DFT results

A V atom (in Cl3V; bonded to 3 Cl, and to 2 O of the surface) of the adsorbed product of the step O-H* + VCl4 → O-VCl3* + HCl on α-cristobalite SiO₂(101) surface with 4.9 single silanol groups per nm² (adsorbed at a surface density of 0.61 × 10¹⁴ per cm²) was studied in r2SCAN+rVV10 (remark: the product may have lower forms), where its V-Cl bond length (min) equals 2.19 Å, its longest V–Cl bond equals 2.22 Å, its shortest adsorbate–surface V–O distance equals 1.73 Å, its longest adsorbate–surface V–O bond equals 2.26 Å and its height along the surface normal, measured from the adsorbate-free slab's topmost heavy atom equals 1.1 Å.